DFT results

Q: What does PBE give for a (10$\bar{1}$0)-oriented surface of trigonal Hf$_{3}$CN$_{2}$ (P$\bar{3}$m1) (8.4 Å thick)?
A: The mean distance to the closest neighbouring atom is 2.142 Å, the vertical distance between the film's topmost and bottommost nuclei is 7.100 Å and the shortest interatomic distance d$_{min}$ is 2.022 Å.

Q: What does r2SCAN give for a neutral H interstitial in NaPt3B (P6/mmm) (30-atom cell)?
A: The maximum host-atom displacement Δr$_{max}$ is 0.098 Å.

Q: What does PBE give for a Pb-for-Ga substitution in tetragonal PtGa$_{2}$ (I4/mmm) ((001)-oriented, in-plane biaxial strain of -0.8%, 1 of 16 sites doped)?
A: The cell length a is 4.215 Å, the c lattice constant is 6.259 Å, the average bond length at the dopant site (4 nearest neighbors) is 2.744 Å and the change in cell volume per atom is 2.794 %.

Task: estimate the PBEsol result for orthorhombic Ag$_{3}$NbTe$_{2}$S$_{2}$ (Cmm2).
Answer: average distance between Te and its 4 nearest neighbours 2.720 Å